{"formula": "ordered Hf0.5Ti0.5Se1.5Te0.5", "sg": "Pm", "case": "neutral hafnium vacancy (V_Hf), 24-atom cell, chemical potentials of the pure elements", "xc": "rVV10", "remark": "doubtful: the cell, or its vacuum, may be too small for this result", "ΔEf [eV]": 4.95}
{"formula": "Pd4Ge", "sg": "Cmmm", "case": "neutral H interstitial, 30-atom cell, Ge-rich", "xc": "HSE06", "remark": "doubtful: it includes the strain energy of another functional's geometry", "ΔEf [eV]": -0.15}
{"formula": "Ir3In7", "sg": "Im-3m", "case": "neutral iridium vacancy (V_Ir), supercell of 40 atoms, under iridium-rich conditions", "xc": "AM05", "remark": "doubtful: it includes the strain energy of another functional's geometry", "ΔEf [eV]": 0.42}
{"formula": "In4Ga2As3Sb3", "sg": "Pm", "case": "neutral gallium antisite on the arsenic site (Ga_As) (site 2 of 3), 24-atom cell, chemical potentials of the pure elements", "xc": "PET-MAD-S 1.6 (machine-learned potential)", "ΔEf [eV]": 1.33}
{"formula": "ScInGaN3", "sg": "C2", "case": "neutral gallium vacancy (V_Ga) (site 1 of 2), 36-atom cell, chemical potentials of the pure elements", "xc": "r2SCAN", "ΔEf [eV]": 5.27}
{"formula": "Ti4Ni2P3", "sg": "Amm2", "case": "neutral Ti vacancy (site 2 of 3), 36-atom cell, from the pure elements", "xc": "r²SCAN+rVV10", "ΔEf [eV]": 2.17}
{"formula": "Sr3FeN3", "sg": "P63/m", "case": "neutral N vacancy, 28-atom cell, from the pure elements", "xc": "WC", "remark": "doubtful: it includes the strain energy of another functional's geometry", "ΔEf [eV]": 2.99}
{"formula": "FrAuSe", "sg": "Cmcm", "case": "neutral gold vacancy (V_Au), 24-atom cell, chemical potentials of the pure elements", "xc": "r2SCAN", "ΔEf [eV]": 1.20}
{"formula": "Ca2Pd3Sb4", "sg": "I4/mmm", "case": "neutral Pd interstitial, 36-atom cell, from the pure elements", "xc": "SevenNet-0 (machine-learned potential)", "ΔEf [eV]": -0.13}
{"formula": "In2Ga3Al2N7", "sg": "Cm", "case": "neutral nitrogen vacancy (V_N) (next to 2 Al, 1 Ga and 1 In), 42-atom cell, chemical potentials of the pure elements", "xc": "r2SCAN", "ΔEf [eV]": 4.34}
{"formula": "InAl2As3", "sg": "P1", "case": "neutral As vacancy (site 4 of 6), 24-atom cell, from the pure elements", "xc": "PBEsol", "ΔEf [eV]": 2.44}
{"formula": "YSc2In3N6", "sg": "Pmm2", "case": "neutral indium vacancy (V_In) (site 3 of 3), 24-atom cell, chemical potentials of the pure elements", "xc": "PBEsol", "remark": "doubtful", "ΔEf [eV]": 4.21}
{"formula": "Sc3In2Al", "sg": "P4/mmm", "case": "neutral Al vacancy, 24-atom cell, from the pure elements", "xc": "TM", "remark": "doubtful: it includes the strain energy of another functional's geometry", "ΔEf [eV]": 2.31}
{"formula": "In2Al5Sb7", "sg": "Imm2", "case": "neutral antimony vacancy (V_Sb) (site 1 of 4), 28-atom cell, chemical potentials of the pure elements", "xc": "r2SCAN", "remark": "doubtful: it includes the strain energy of another functional's geometry", "ΔEf [eV]": 2.96}
{"formula": "BaVS2O8", "sg": "R-3", "case": "neutral O vacancy (3-fold site), 36-atom cell, from the pure elements", "xc": "PBEsol", "ΔEf [eV]": 2.88}
{"formula": "CaFe4Al8", "sg": "I4/mmm", "case": "neutral aluminum vacancy (V_Al) (10-fold site), 26-atom cell, chemical potentials of the pure elements", "xc": "HSE06", "remark": "doubtful: it includes the strain energy of another functional's geometry", "ΔEf [eV]": 1.96}
{"formula": "Zr2TiSe6", "case": "neutral selenium antisite on the titanium site (Se_Ti) in a sheet, 36-atom cell, chemical potentials of the pure elements", "xc": "HSE06", "remark": "doubtful: it includes the strain energy of another functional's geometry", "ΔEf [eV]": 4.89}
{"formula": "Ag2In6Sn", "sg": "Cm", "case": "neutral carbon interstitial (C_i), 27-atom cell, chemical potentials of the pure elements", "xc": "HSE06", "remark": "doubtful: it includes the strain energy of another functional's geometry", "ΔEf [eV]": 3.06}
{"formula": "ordered In0.25Al0.75As0.5Sb0.5", "sg": "Cmm2", "case": "neutral antimony antisite on the indium site (Sb_In), 32-atom cell, chemical potentials of the pure elements", "xc": "PET-OMat-S (machine-learned potential)", "ΔEf [eV]": 1.32}
{"formula": "Pd8Zn2As", "sg": "Immm", "case": "neutral Zn vacancy, 33-atom cell, from the pure elements", "xc": "r2SCAN", "ΔEf [eV]": 2.58}
{"formula": "Na2NbVS4", "sg": "P-6m2", "case": "neutral S vacancy (3-fold site), 32-atom cell, from the pure elements", "xc": "r2SCAN", "remark": "doubtful: the reference from which the result counts may be unsound", "ΔEf [eV]": 2.43}
{"formula": "Ru2Co3NiAl6", "sg": "Pmmm", "case": "neutral Ni-on-Ru antisite, 24-atom cell, from the pure elements", "xc": "PBEsol", "ΔEf [eV]": -0.02}
{"formula": "Cd3Ga2GeO8", "sg": "Cm", "case": "neutral O vacancy (site 2 of 8), 28-atom cell, from the pure elements", "xc": "r²SCAN+D3(BJ)-ATM", "remark": "doubtful: it includes the strain energy of another functional's geometry", "ΔEf [eV]": 3.38}
{"formula": "Mo2SnS6", "sg": "P3m1", "case": "neutral sulfur vacancy (V_S) (site 4 of 6), 36-atom cell, chemical potentials of the pure elements", "xc": "rVV10", "ΔEf [eV]": 3.45}